Calculations on interstitial C near the interface of nitrided SiO2 on 4H-SiC(11-20) (2.3 Å into the 4H-SiC from interface 2, bonded to 1 C + 1 N + 1 Si at charge +2, bonded to 4 Si at charge -1, Fermi level at the VBM of 4H-SiC, against graphite) with HSE06 (remark: one site in one model; the defect moves or rebonds away from this site; not checked against measurements) yield a formation energy (charge +1) of 3.20 eV and a formation energy (charge 0) of 4.29 eV.
With HISS, we obtain for an O vacancy in amorphous Al-Sn-Zn oxide (Al:Sn:Zn = 1:2:4) (mean over sites, Fermi level at the conduction band minimum, against ½O2) (remark: a learned potential made the glass; not checked against measurements) a formation energy (charge +2) of 4.85 eV and a formation energy (charge 0) of 3.64 eV.
Calculations on an O vacancy near the interface of GeO2 on Ge(111) (2.3 Å into the amorphous GeO2 from interface 1, at a site bonded to 2 Ge, Fermi level at the VBM of Ge, against O2 molecules) with HISS (remark: one site in one model; not checked against measurements) yield a formation energy (charge +2) of 4.63 eV, a formation energy (charge +1) of 4.19 eV and a formation energy (charge 0) of 3.32 eV.
Calculations on Cu(CF3C(O)CC(CF3)O)(cod) adsorbed on Al/Cu-terminated θ-CuAl2(101) (cod: 1,5-cyclooctadiene) with r2SCAN+rVV10//rev-vdW-DF2 (remark: the same calculation in rev-vdW-DF2 missed its lab check; some starts fell apart, so it may be short-lived) yield a formation energy (against Cu(s), CH4(g), H2O(g), HF(g) and H2(g)) of 18.13 eV.
With r2SCAN, we obtain for N-on-O substitution close to the Al2O3/Al0.25Ga0.75N(0001) heterointerface (2.9 Å into the amorphous Al2O3 from interface 2, the N face, (000-1), of Al0.25Ga0.75N against Al2O3, at a site bonded to 3 Al, Fermi level at the VBM of Al0.25Ga0.75N, against N2 molecules and O2 molecules) (remark: one site in one model; not converged with the cell's size; its depth differs with its charge; not checked against measurements) a formation energy (charge +2) of 4.95 eV.
Calculations on interstitial H in amorphous In-Y oxide (In:Y = 5:1) (mean over sites, Fermi level at the conduction band minimum, against ½H2) with HISS (remark: a learned potential made the glass; not checked against measurements) yield a formation energy (charge +1) of -0.45 eV and a formation energy (charge -1, counting only the hydride at -1) of 0.78 eV.
With r2SCAN+rVV10//rev-vdW-DF2, we obtain for the SiH2Cl adsorbate on a tetragonal WSi2(112) slab with Si termination and a pre-existing F adlayer of 14.5 atoms nm⁻² (simulation cell of 1.24 nm² in the surface plane) (remark: the same calculation in rev-vdW-DF2 missed its lab check on clean surfaces; the surface itself rearranges; the layer rearranges into a lower form than its reference; the layer has a lower arrangement that the search missed; may include a further rebuilding of the surface) a formation energy (against SiH4(g), HCl(g) and H2(g)) of -0.56 eV and a change in adsorption energy from the clean surface (positive if weaker) of 1.24 eV.
With RPBE//rev-vdW-DF2, we obtain for SiHCl2 adsorbed on Si-terminated NiSi2(111) precovered with 8.7 Cl per nm² (1.15 nm² cell) (remark: the same calculation in rev-vdW-DF2 missed its lab check on clean surfaces; the surface itself rearranges; an adsorbed state may be short-lived) a formation energy (against HCl(g), SiH4(g) and H2(g)) of 0.54 eV and a change in adsorption energy from the clean surface (positive if weaker) of 2.18 eV.
Calculations on Cp adsorbed on Si-terminated PtSi(011) (axes b < a < c) precovered with 15.8 Si per nm² (simulation cell of 1.58 nm² in the surface plane) with RPBE//rev-vdW-DF2 (remark: the same calculation in rev-vdW-DF2 missed its lab check on clean surfaces; the search may have missed a lower arrangement of the layer) yield a formation energy (against CH4(g) and H2(g)) of 6.25 eV and a change in adsorption energy from the clean surface (positive if weaker) of 0.05 eV.
With r2SCAN+rVV10//rev-vdW-DF2, we obtain for CH adsorbed on Ir(100) (remark: the same calculation in rev-vdW-DF2 missed its lab check) a formation energy (against CH4(g) and H2(g)) of 0.13 eV.
Calculations on O_i near the a-Al2O3/a-SiO2 interface (3.4 Å into the amorphous Al2O3 from interface 1, bonded to 1 O + 1 Si at charge +1, bonded to 2 Si at charge -2, Fermi level at the VBM of amorphous Al2O3, against O2 molecules) with HISS (remark: one site in one model; the defect moves or rebonds away from this site; not checked against measurements) yield a formation energy (charge 0) of 1.00 eV.
With r2SCAN, we obtain for interstitial H near the SiO2/Si(110) interface (position 3.0 Å into a-SiO2 from interface 2, 1 O nearest neighbours at charge +1, 1 Si nearest neighbours at charge -1, E_F at the top of the Si valence band, chemical potential set by H2 molecules) (remark: one site in one model; its depth differs with its charge; not checked against measurements) a formation energy (charge -1) of 2.64 eV.